DFT results

We ran PBEsol on Pd2SiGe [P21/c] (2 + 2 superlattice) and found that its mean nearest-neighbour (NN) distance of germanium for a coordination number of 8 is 2.653 Å and its mean nearest-neighbour (NN) distance of silicon for a coordination number of 8 is 2.575 Å.
When PtRuNi2Si2Ge2 [P1] (2:2 superlattice) is calculated with PBE, the mean nearest-neighbour (NN) distance of germanium for a coordination number of 8 is 2.609 Å.